## ReP4 (space group P-1)
the study of doping limits (r2SCAN, against HSE06's band edges) results
n-type doping limit (E_CBM − E_F): -1.00 eV
p-type doping limit above the VBM: -1.51 eV

## MgGeTeO6 (space group P-31c)
the study of doping limits (r2SCAN, against HSE06's band edges) results
n-type doping limit (E_CBM − E_F): 0.94 eV
p-type doping limit above the VBM: 1.85 eV

## ordered Mg0.2Cd0.8Te (space group I-4m2)
the study of doping limits (r2SCAN+rVV10, against HSE06's band edges) results
n-type doping limit (E_CBM − E_F): -0.13 eV
p-type doping limit above the VBM: -0.02 eV
max(n-type doping limit below CBM, p-type doping limit above VBM): -0.02 eV

## Ag2AlBS4 (space group I-4)
the study of doping limits (r2SCAN, against HSE06's band edges) results
n-type doping limit (E_CBM − E_F): 1.66 eV

## chalcopyrite zinc silicon diarsenide (space group I-42d)
the study of doping limits (r2SCAN+rVV10, against HSE06's band edges) results
n-type doping limit (E_CBM − E_F): 0.39 eV
p-type doping limit above the VBM: -0.40 eV
doping limit (lesser of n-type and p-type): -0.40 eV

## CdInPSe (space group R3m)
the study of doping limits (r2SCAN, against HSE06's band edges) results
n-type doping limit (E_CBM − E_F): -0.56 eV
p-type doping limit above the VBM: 0.54 eV
doping limit (lesser of n-type and p-type): -0.56 eV

## Rh2UO6 (space group P42/mnm)
the study of doping limits (r2SCAN, against HSE06's band edges) results
n-type doping limit (E_CBM − E_F): -0.034 eV
p-type doping limit above the VBM: 0.00 eV

## Cu2InAlSeS3 (space group P1)
the study of doping limits (r2SCAN, against HSE06's band edges) results
n-type doping limit (E_CBM − E_F): 0.43 eV
p-type doping limit above the VBM: -0.13 eV
doping limit (lesser of n-type and p-type): -0.13 eV

## Mg2GaSbN4 (space group Pmn21)
the study of doping limits (r2SCAN, against HSE06's band edges) results
n-type doping limit (E_CBM − E_F): 0.48 eV
p-type doping limit above the VBM: 1.31 eV
max(n-type doping limit below CBM, p-type doping limit above VBM): 1.31 eV

## Na2ZnGeO4 (space group Pc)
the study of doping limits (r2SCAN, against HSE06's band edges) results
n-type doping limit (E_CBM − E_F): -0.18 eV
p-type doping limit above the VBM: 1.56 eV

## Cu2GaAlS4 (space group I-4)
the study of doping limits (r2SCAN, against HSE06's band edges) results
n-type doping limit (E_CBM − E_F): 1.03 eV
p-type doping limit above the VBM: -0.27 eV
doping limit (lesser of n-type and p-type): -0.27 eV

## Cu2HgSiSeS3 (space group Cm)
the study of doping limits (r2SCAN, against HSE06's band edges) results
n-type doping limit (E_CBM − E_F): 0.63 eV
p-type doping limit above the VBM: 0.06 eV
max(n-type doping limit below CBM, p-type doping limit above VBM): 0.63 eV

## KC3O4N3 (space group C2/m)
the study of doping limits (r2SCAN, against HSE06's band edges) results
n-type doping limit (E_CBM − E_F): 2.55 eV
p-type doping limit above the VBM: 1.04 eV

## As2Te2Se (space group R-3m)
the study of doping limits (r2SCAN+rVV10, against HSE06's band edges) results
n-type doping limit (E_CBM − E_F): 0.35 eV
p-type doping limit above the VBM: -0.09 eV

## Hg3BeTe4 (space group I-42m)
the study of doping limits (r2SCAN, against HSE06's band edges) results
n-type doping limit (E_CBM − E_F): -0.10 eV
p-type doping limit above the VBM: -0.29 eV
max(n-type doping limit below CBM, p-type doping limit above VBM): -0.10 eV

## TlGe3SbTe5 (space group R3m)
the study of doping limits (r2SCAN+rVV10, against HSE06's band edges) results
n-type doping limit (E_CBM − E_F): 0.59 eV
p-type doping limit above the VBM: -0.17 eV

## chalcopyrite CuBSe2 (space group I-42d)
the study of doping limits (r2SCAN, against HSE06's band edges) results
n-type doping limit (E_CBM − E_F): 1.86 eV
p-type doping limit above the VBM: -1.03 eV
max(n-type doping limit below CBM, p-type doping limit above VBM): 1.86 eV

## SrCa2P2 (space group P-3m1)
the study of doping limits (r2SCAN+rVV10, against HSE06's band edges) results
n-type doping limit (E_CBM − E_F): -0.49 eV
p-type doping limit above the VBM: 0.50 eV
max(n-type doping limit below CBM, p-type doping limit above VBM): 0.50 eV

## ordered Sb2Te1.5Se1.5 (space group Cm)
the study of doping limits (r2SCAN+rVV10, against HSE06's band edges) results
n-type doping limit (E_CBM − E_F): 0.09 eV
p-type doping limit above the VBM: -0.46 eV

## β-dirubidium oxalate
the study of doping limits (r2SCAN, against HSE06's band edges) results
n-type doping limit (E_CBM − E_F): 1.32 eV
p-type doping limit above the VBM: 1.38 eV

## Zn2GeSiSb4 (space group I-4)
the study of doping limits (r2SCAN, against HSE06's band edges) results
n-type doping limit (E_CBM − E_F): 0.197 eV
p-type doping limit above the VBM: -0.32 eV

## Cu2GeO3 (space group Cc)
the study of doping limits (r2SCAN, against HSE06's band edges) results
n-type doping limit (E_CBM − E_F): 0.69 eV
p-type doping limit above the VBM: -0.31 eV
doping limit (lesser of n-type and p-type): -0.31 eV

## AgCuInGaTe4 (space group I-4)
the study of doping limits (r2SCAN+rVV10, against HSE06's band edges) results
n-type doping limit (E_CBM − E_F): 0.52 eV
p-type doping limit above the VBM: -0.24 eV
doping limit (lesser of n-type and p-type): -0.24 eV

## CsBa3Ga5Se10Cl2 (space group P1)
the study of doping limits (r2SCAN+rVV10, against HSE06's band edges) results
n-type doping limit (E_CBM − E_F): 1.22 eV
p-type doping limit above the VBM: 0.88 eV

## BaCu2O2 (space group I41/amd)
the study of doping limits (r2SCAN, against HSE06's band edges) results
n-type doping limit (E_CBM − E_F): 0.96 eV

## Li4SrN2 (space group I41/amd)
the study of doping limits (r2SCAN, against HSE06's band edges) results
n-type doping limit (E_CBM − E_F): -0.87 eV
p-type doping limit above the VBM: 0.72 eV
doping limit (lesser of n-type and p-type): -0.87 eV

## calcite-type zinc(II) carbonate
the study of doping limits (r2SCAN, against HSE06's band edges) results
n-type doping limit (E_CBM − E_F): 1.73 eV
p-type doping limit above the VBM: 0.73 eV
doping limit (lesser of n-type and p-type): 0.73 eV

## Ag2MgSiTe4 (space group I-42m)
the study of doping limits (r2SCAN+rVV10, against HSE06's band edges) results
n-type doping limit (E_CBM − E_F): 0.87 eV
p-type doping limit above the VBM: 0.10 eV

## calcium monophosphide (space group P-62m)
the study of doping limits (r2SCAN, against HSE06's band edges) results
n-type doping limit (E_CBM − E_F): -0.669 eV
p-type doping limit above the VBM: -1.06 eV

## CdZn2Se2S (space group Cmc21)
the study of doping limits (r2SCAN+rVV10, against HSE06's band edges) results
n-type doping limit (E_CBM − E_F): -0.22 eV
p-type doping limit above the VBM: -0.43 eV
max(n-type doping limit below CBM, p-type doping limit above VBM): -0.22 eV

## Ag2Ga2TeSe3 (space group C2)
the study of doping limits (r2SCAN+rVV10, against HSE06's band edges) results
n-type doping limit (E_CBM − E_F): 0.45 eV
p-type doping limit above the VBM: -0.03 eV

## KLiMgTe2 (space group I-4m2)
the study of doping limits (r2SCAN, against HSE06's band edges) results
n-type doping limit (E_CBM − E_F): 0.614 eV
p-type doping limit above the VBM: 0.56 eV